DFT results

crystal & symmetry & system & method & remark & result \\
\hline
gas-phase reaction GaMe2Cl + HF → GaMe2F + HCl & - & - & transition-state theory on ωB97M(2)//PBE0-D3(BJ) & not checked against measurements; the saddle lies below the separated products; the reactants first form a complex; the barrier from the reactants' complex may be much higher & log10(k′/s⁻¹), with k′ the pseudo-first-order rate constant at 100 Pa co-reactant and 200 °C 2.9; log10(k′/s⁻¹), with k′ the pseudo-first-order rate constant at 100 Pa co-reactant and 300 °C 2.9; log10(k′/s⁻¹), with k′ the pseudo-first-order rate constant at 100 Pa co-reactant and 400 °C 2.9 \\
gas-phase dissociation LaCl2(OMe)⁺ → LaCl2 + OCH3⁺ (rearranged) & - & - & ωB97M-V//ωB97X-D3(BJ) & not checked against measurements & dissociation energy at 0 K 2.82 eV \\
am-InGaZnO4 & - & O atom (bonded to 1 In and 2 Ga; 2.88 Å from the defect) at interstitial H (charge -1; as H on metal; nearest metals Ga at 1.9 Å, In at 1.9 Å, Ga at 3.2 Å, Ga at 3.2 Å and Ga at 3.4 Å) & r2SCAN & such values missed their lab check; a learned potential made the glass; usually not the lowest form at this charge; includes a lasting rearrangement of the glass & ¹⁷O quadrupole coupling constant (C_Q) 5.89 MHz; asymmetry parameter of the nuclear quadrupole interaction 0.28 \\
HN(CH3)2 on Co/Si-terminated CoSi2(110) & - & - & rev-vdW-DF2 & - & d_min(N–Co), adsorbate N to surface Co 2.11 angstrom; d_C–N of the adsorbed species 1.48 angstrom \\
clean (110) surface of NiAl & - & O atom (bonded to H and O, and to Al of the surface) of intact adsorbed H2O2, coverage 1.08 per nm² & PBEsol ΔSCF on r2SCAN+rVV10 geometries & its lab check passed, but had no case like this; at best metastable, as a reacted form is lower & O 1s XPS peak position on a Fermi-referenced binding-energy scale calibrated with one measured line 533.30 eV \\
gaseous As(SiH3)3 & - & name: tris(silyl)arsine & ωB97M-V without VV10//ωB97X-D3(BJ) & not checked against measurements & mean static electronic polarisability 17.9 Å³ \\
otherwise adsorbate-free Si(001)-(2×1) & - & reaction BH2* → BH* + H* (decomposition of an adsorbed fragment; the group's H moves to a surface Si atom that is three or more bonds from its site, and its B atom bonds to a surface Si atom that is two bonds from its site) at the two atoms of one dimer (Si-BH2 and Ge-H), 2.36 nm² cell & rev-vdW-DF2//r2SCAN+rVV10 & not checked against measurements; the starting surface may have a lower form & reaction energy ΔE -0.88 eV \\
(0001)-oriented wurtzite AlN between short-circuited (110)-oriented IrAl electrodes & - & 8 cation planes thick, CsCl-type IrAl strained to fit the film, abrupt single-domain model & RPBE on r2SCAN+rVV10 geometries & the same calculation in r2SCAN+rVV10 missed its lab check; the electrode is strained by up to 5.8%; sensitive to the k-mesh; includes any change in the interface's bonding & n-type SBH difference between polarization states (away from minus toward the electrode) -0.03 eV \\
m-O2Zr & - & interstitial O complexed with O-site Cl, charge -1, on the O site with 3 Zr at 2.05 to 2.16 Å, atom: O with 3 Zr at 2.12 to 2.19 Å, 4 O at 2.39 to 2.65 Å and 1 Cl at 2.64 Å, part of the defect & r2SCAN ΔSCF & such values missed their lab check & O 1s core-level binding energy shift relative to the average over O sites in the perfect crystal -1.11 eV; initial-state component of the O 1s XPS chemical shift, referenced to the mean of all oxygen sites in the defect-free crystal -0.88 eV; screening contribution to the O 1s binding-energy shift vs. the oxygen site average in the pristine crystal -0.23 eV \\
bare (110) face of molybdenum & - & reaction InMe3 → InMe2* + Me* (InMe3 = trimethylindium) at a full inhibitor layer of butanethiol (bound by BuSH → C4H9S* + ½ H2; 5.9 per nm²), 1.54 nm² cell & r2SCAN+rVV10 & not checked against measurements; the inhibitors move aside, over an unknown barrier & reaction energy from the separated reactants to the adsorbed products 1.11 eV \\
aluminum incorporated at one Si lattice site 0.5 Å beneath the Si-terminated (112) surface of WSi2 (tetragonal) & - & - & rev-vdW-DF2 & - & height h of Al above the top atoms of the bare surface -0.34 angstrom; shift of Al from its lattice site 0.18 angstrom; minimum Al–Si interatomic distance 2.58 angstrom; minimum Al–W interatomic distance 2.72 angstrom; partial charge on Al from Bader analysis 1.36 e; largest atomic displacement in the host lattice 0.15 angstrom \\
hexagonal La2O3 & P-3m1 & missing O atom complexed with a missing O atom, charge +1, spin 1/2, on the O site with 6 La at a mean 2.73 Å and the O site with 4 La at a mean 2.39 Å, about Cs symmetry, nucleus: La with 6 O at 2.33 to 2.76 Å, 3.75 Å from the atom with the most spin & HSE06 & - & Voronoi spin population of the atom -0.034 electrons; Ns↑ − Ns↓ in the atom's PAW sphere -0.002 electrons; l = 1 component of the spin population in the atom's PAW sphere -0.003 electrons; atomic d spin population ρd (PAW sphere) -0.008 electrons \\
gas-phase reaction Mo(CO)5 + Si(OH)2(OSiH3)2 → MoH(OSi(OH)(OSiH3)2)(CO)5 & - & second reactant: a molecular model of a geminal silanol; surface modeled: silica & ωB97X-D3(BJ) & - & r_H–O (broken bond, product geometry) 3.65 angstrom; Mayer bond order (MBO) of the cleaved H–O bond in the product 0.00; length of the newly formed Mo–H bond in the product 1.71 angstrom; Mayer bond index for the Mo-H bond formed in the product 0.69; length of the newly formed Mo–O bond in the product 2.08 angstrom; Mayer bond index for the Mo-O bond formed in the product 0.59 \\
SiH3NMe2 adsorbate on the bare Cu(111) surface & - & coverage 1.14 per nm², intact & rev-vdW-DF2 & - & d_min(Si_ads-Cu_surf) 2.36 angstrom \\
Si42C10O64 model of amorphous silicon oxycarbide containing 9 at.% carbon and no hydrogen & - & one H2O molecule, at one cell's lowest site, centred 2.67 Å from the nearest atom of the undisturbed glass, closest contact H to O 1.94 Å & rev-vdW-DF2 on r2SCAN+rVV10 geometries & not checked against measurements; the glass is a bond-switching model; for the intact gas, which may also react with the glass & solution energy E_sol (gas-phase reference, negative = bound) -0.56 eV \\
MgO & - & O-site P, net spin 0 μB at charge +3 and 1 μB at charge +2 & HISS & it has rearranged away from the named sites; a lower electronic state was found; one charge is never the lowest (negative U); the carrier changes its orbital on the way; one vibration describes it poorly; from an extrapolated curve; such barriers missed their lab check, and real ones can be far lower & classical electron capture barrier at charge +3 from the configuration coordinate diagram 0.47 eV \\
adsorbed H atom on CoSi(100) with mixed Co–Si termination & - & - & rev-vdW-DF2 & - & q_ads (Bader) -0.46 e; ΔΦ (after minus before adsorption) at one adsorbate per 1.17 nm² 0.04 eV; highest harmonic wavenumber of the adsorbate 1392 1/cm \\
Ge & - & Pt substitutional, neutral, 1e20 defects/cm³ & PBEsol (partly with r2SCAN force constants) + T-matrix and Boltzmann transport & the same calculation in r2SCAN missed its lab check; rough, as its electronic state depends on the k-points; the host's gap nearly or wholly closes in this functional; rough, as an atom is too loosely held to be harmonic; the force constants are rough & relative lowering of the 300 K lattice thermal conductivity 73 %; excess thermal resistivity at 300 K 53 m K/kW \\
Si(100)-(2×1), with one H on each dimer atom & - & C atom (in C3H6O2; bonded to 3 H and C) of reacted EtCOOH (inserted into a surface Si-Si bond), coverage 0.85 per nm² & r2SCAN on r2SCAN+rVV10 geometries & other products may be lower & ground-state partial charge on C from Bader analysis 0.01 e; Bader charge on core-ionised C, counting the hole's positive charge -1.11 e; extra electrons in the adsorbate's Bader volumes with the core hole relative to the ground state (overestimate of charge transfer) 0.17 \\
aqueous conversion of [Bi(NH3)(H2O)7]³⁺ (dodecahedral, singlet) to [Bi(NH3)(H2O)5]³⁺ (pentagonal pyramidal, singlet) & - & balanced by liquid water & PBE0-D3(BJ)/SMD//B3LYP-D4 with no outer waters & not checked against measurements & ΔG° at 25 °C 12.8 kJ mol⁻¹ \\
Al3Ti & I4/mmm & (103) surface, outer planes as cut: Al/Ti/Al/Al at depths of 0.0/0.6/1.1/1.7 Å, axes: 3.8 × 3.8 × 8.6 Å & optB88-vdW//rev-vdW-DF2 & not checked against measurements & E_surf (at mid-range chemical potentials) 2.2 J/m2 \\
interstitial Co inside the layer in free-standing monolayer 1T-SnS2 & - & - & r2SCAN+rVV10 & the same atoms are lower as another defect; such values missed their lab check & (0/-) thermodynamic transition level above the valence band edge 2.12 eV; (0/-) thermodynamic transition level below the conduction band edge -0.17 eV; CTL (0/-1) w.r.t. vacuum -4.99 eV \\
polar orthorhombic ZrO2 (space group 29) with cation-site Ba at 3.12% and compensating O vacancies on 1.56% of the O sublattice & - & (111) film at -2% biaxial strain, one quasi-random Zr31BaO63 cell, single domain, axis 1 the long one and 3 along the polarization as counted from fluorite & r2SCAN+rVV10 & not checked against measurements & C44 88 GPa; C55 93 GPa; C66 122 GPa \\
bare (-111) surface of monoclinic HfO2 & - & etch step HBr(g) → Br (on 1 Hf) + H (on 1 O) (HBr splitting its H-Br bond, starting over Hf and O), 1.31 nm² cell & r2SCAN+rVV10 & not checked against measurements & E(product) − E(separated reactants) -2.24 eV \\
cluster of 6 silver atoms on a bare (10-10)-oriented wurtzite ZnO substrate & - & lowest form found, unreacted with the surface & r2SCAN+rVV10 & this method missed its lab check & Eb/n relative to isolated adatoms (positive = attractive) 0.93 eV; single-atom removal energy, referenced to an isolated adatom on the surface 1.05 eV; formation energy per atom relative to the bulk metal 0.88 eV; per-atom atomisation energy of the adsorbed cluster into gas-phase atoms, leaving the clean slab 2.29 eV; E_frag (4 + 2 atoms, fragments adsorbed) 0.55 eV; E_frag (3 + 3 atoms, fragments adsorbed) 1.22 eV \\
(101) surface of α-cristobalite SiO2 with 4.9 Q³ silanols/nm² & - & band of the antisymmetric N-C stretch of CH3 bonded to N (mixed with the rock of CH3 bonded to N; bend of OH bonded to Si; the lower in wavenumber of 2 such; one mode per cell) at the reacting site after the step O-H* + HfCp(NMe2)3 → O-Hf(C5H5)(NMe2)2* + HNMe2, 1.6 nm² cell & r2SCAN+rVV10 & not checked against measurements; the product may have lower forms & out-of-plane IR intensity per cell 6.2 km/mol \\
a-Ga-Zn-O (cation ratio Ga:Zn = 1:2) & - & Zn atom (bonded to 4 O; 2.81 Å from the defect) at interstitial H (charge +1; as a hydroxyl; nearest metals Zn at 2.5 Å, Zn at 2.7 Å, Zn at 2.8 Å, Ga at 2.8 Å and Ga at 3.1 Å) & HSE06 on r2SCAN geometries & such values missed their lab check; a learned potential made the glass; includes a lasting rearrangement of the glass & ⁶⁷Zn quadrupolar coupling constant C_Q -27.5 MHz \\
electron attachment to an isolated Si2H5 molecule with dissociation into neutral SiH2 and the SiH3⁻ anion & - & - & B2GP-PLYP-D3(BJ)//ωB97X-D3(BJ) & not checked against measurements & thermochemical reaction threshold ΔE(0 K) 1.22 eV \\
amorphous In-Ga-Zn oxide (In:Ga:Zn = 5:1:3) & - & In atom (bonded to 5 O and 1 H; to 6 O without the defect; 1.99 Å from the defect) at an O vacancy holding two H (charge +2; as one H on metal and a hydroxyl; the missing O was bonded to 2 In and 1 Zn; nearest metals In at 2.0 Å, In at 2.1 Å, Zn at 2.3 Å, In at 3.2 Å and Zn at 3.3 Å) & r2SCAN & such values missed their lab check, which had only other elements; a learned potential made the glass; the sign means little, as η is near 1 & ¹¹⁵In quadrupolar coupling constant C_Q -105 MHz; asymmetry parameter of the nuclear quadrupole interaction 0.94 \\
h-BN-like AlN with 4.17% In substitution on the cation sublattice, layers constrained to be planar & - & stress-free, one quasi-random Al46In2N48 cell & r2SCAN+rVV10 & - & Q_Bader(Al), mean 2.53 e; Q_Bader(In), mean 1.67 e; Q_Bader(N), mean -2.49 e \\
Ne–Na pair (neutral atoms, isolated) & - & lowest electronic state found, relative to the separate atoms & scalar-relativistic CCSD(T) & not checked against measurements & energy relative to the separated atoms at R = 1.4 Å 5.019 eV; energy relative to the separated atoms at R = 1.5 Å 3.141 eV; energy relative to the separated atoms at R = 1.6 Å 1.993 eV; energy relative to the separated atoms at R = 1.8 Å 0.858 eV; energy relative to the separated atoms at R = 2 Å 0.423 eV; energy relative to the separated atoms at R = 2.2 Å 0.246 eV \\
Ir(111), with a quarter layer of O in fcc hollows (2×2) & - & etch step *Ir + *OH + HCl(g) → *Ir-Cl + H2O(g) (HCl turning OH into H2O; once the site has reacted with 1 HCl), 1.02 nm² cell & r2SCAN+rVV10 & not checked against measurements; a better way to the gas may need less & E_des of the gaseous product 1.12 eV \\